Computed values

PET-OMat-S (machine-learned potential) run on AgBC4N3P (space group R3m), uniaxial [11-20] strain of +2.4%, laterally clamped finished: total energy per atom referenced to zero strain = 1.334 meV/atom, tension-positive uniaxial stress = 0.963 GPa
MEAM (force field) run on CoMn5Ni (space group R3m), (0001)-plane biaxial strain: +2% finished: total energy per atom referenced to zero strain = 7.502 meV/atom, average in-plane stress (tensile positive) = 4.725 GPa
DFT (PBEsol) run on Cd3In (space group Pm-3m), (001)-plane biaxial strain: +2.4% (remark: doubtful) finished: total energy per atom referenced to zero strain = 5.487 meV/atom
optPBE-vdW run on In6S3Se2Te (space group P3m1), -3% uniaxial strain parallel to [11-20] finished: total energy per atom referenced to zero strain = 4.732 meV/atom, tension-positive uniaxial stress = -1.636 GPa
r2SCAN meta-GGA run on AlInO6W (space group P-31c), (11-20)-plane biaxial strain: -1.2% finished: total energy per atom referenced to zero strain = 3.544 meV/atom, average in-plane stress (tensile positive) = -3.959 GPa
DFT (PBEsol) run on Ga2Al4N3P3 (space group Cm), +1% biaxial strain in the (100) plane finished: total energy per atom referenced to zero strain = 2.145 meV/atom, average in-plane stress (tensile positive) = 2.328 GPa
SevenNet-l3i5 (machine-learned potential) run on FePTa4 (space group P4/mcc), (001)-plane biaxial strain: -1.2% finished: total energy per atom referenced to zero strain = 1.944 meV/atom, average in-plane stress (tensile positive) = -1.623 GPa
DFT (PBEsol) run on Sn4Si9C (space group Cm), +0.8% uniaxial strain along [001] finished: total energy per atom referenced to zero strain = 0.606 meV/atom, tension-positive uniaxial stress = 1.133 GPa
PET-OMAD-S+D3(BJ) (machine-learned potential) run on Mg2Se4Sn (space group Fd-3m), (001)-plane biaxial strain: -0.8% finished: total energy per atom referenced to zero strain = 0.749 meV/atom, average in-plane stress (tensile positive) = -0.633 GPa
MEAM (force field) run on Fe3Ni (space group P2/m), -1% uniaxial strain along [100] finished: total energy per atom referenced to zero strain = 1.097 meV/atom, tension-positive uniaxial stress = -3.059 GPa
PET-OMat-S (machine-learned potential) run on Pt3Ni2CuAl6 (space group Cmmm), -2.25% biaxial strain in the (001) plane finished: total energy per atom referenced to zero strain = 2.645 meV/atom, average in-plane stress (tensile positive) = -1.402 GPa
MACE-MPA-0 (machine-learned potential) run on Zn2SSe (space group Cm), +1% uniaxial strain along [100] finished: total energy per atom referenced to zero strain = 0.564 meV/atom, tension-positive uniaxial stress = 0.821 GPa
DFT (PBEsol) run on La2NiO4 (space group I4/mmm), shear strain of +3.6% between the [100] and [001] directions (remark: not the ground state; doubtful) finished: total energy per atom referenced to zero strain = 3.375 meV/atom, shearing stress = 2.320 GPa
PET-OMat-S (machine-learned potential) run on Hf2P4Pd4Ti (space group Pm), -0.75% uniaxial strain parallel to [001] finished: total energy per atom referenced to zero strain = 0.553 meV/atom, tension-positive uniaxial stress = -1.429 GPa
rev-vdW-DF2 run on rhombohedral graphite (C) (space group R-3m), -0.5% uniaxial strain along [11-20] finished: total energy per atom referenced to zero strain = 0.731 meV/atom, tension-positive uniaxial stress = -5.167 GPa
SevenNet-l3i5 (machine-learned potential) run on Ag3Co3CuRh (space group P-4m2), (110)-plane biaxial strain: -2.25%, cell clamped out of plane finished: total energy per atom referenced to zero strain = 16.00 meV/atom, average in-plane stress (tensile positive) = -8.568 GPa